At the r2SCAN+rVV10 level, AlAsO4(01-12) with a FeP2(010) overlayer shows a work of separation of 1.19 J/m² and an interface dipole of 0.06 eV. According to r2SCAN+SOC, electrons in Ca2Mg2CuP3 in P63/mmc (remark: The undoped crystal's own electrons and holes change the coefficient by 10 μV/K or more up to 10¹⁹ per cm³ at 900 K, and the second set's often at heavier doping and lower temperature too. Those values hang on the gap, and on giving electrons and holes the same relaxation time. r2SCAN usually makes a gap too narrow. HSE06 gives these bands a gap of 1.15 eV) has a highest power factor over relaxation time (300 K) of 12 ×10¹⁰ W/(m K² s), a highest power factor over relaxation time (600 K) of 33 ×10¹⁰ W/(m K² s) and a highest power factor over relaxation time (900 K) of 63 ×10¹⁰ W/(m K² s). According to r2SCAN meta-GGA, AuCuO2 in I4122 has a field gradient Vzz (Au) of 25.6 ×10²¹ V/m² and a field gradient's asymmetry (Au) of 0.40. At the r2SCAN meta-GGA level, Cr2S4V in Cm shows a Curie Weiss temperature of -104 K. According to r2SCAN meta-GGA, LuNNpO in Pmma has a cohesive energy of 6.37 eV/atom, a states at Fermi level of 0.18 per eV per atom, an unenhanced Sommerfeld coefficient of 1.72 mJ/(mol K²) and a density of 10.95 g/cm³. At the r2SCAN+SOC level, Fe6MnTi5 in Immm shows an orbital moments (spins along b, Mn) of 0.008 μB and an orbital moments (spins along a, Mn) of 0.008 μB. At the r2SCAN with HSE06 band edges level, Mn on Ge's site in Ge(SeO3)2 in Pa-3 (in the growth that favours it most) (remark: further charges may be stable) shows a formation energy with Fermi level at valence band top (charge +3) of 0.47 eV, a formation energy with Fermi level at valence band top (charge +1) of 0.22 eV and a formation energy with Fermi level at valence band top (charge 0) of 0.12 eV. At the r2SCAN+rVV10 level, AgCl6CsHg2 in C2/c shows a field gradient Vzz (Hg) of -44.1 ×10²¹ V/m², a field gradient's asymmetry (Hg) of 0.06, a quadrupole coupling size (Hg) of 412 MHz and a highest NQR line (Hg) of 206 MHz.